First-principles data

Crystal	Case	Functional	Remark	Length of the shortest adsorbate-to-surface O-Hf bond [Å]	Shortest hydrogen bond donated by the adsorbate's O-H group, H···F distance [Å]	Largest O-H bond length change upon adsorption [Å]
H2O adsorbed on amorphous HfO2 with 6.7 F per nm²	coverage 0.84 per nm², intact	r2SCAN+rVV10	one small patch, and a learned potential made the glass; the surface is metastable, as it has a lower form; a bond of the surface opens	2.25	1.61	0.029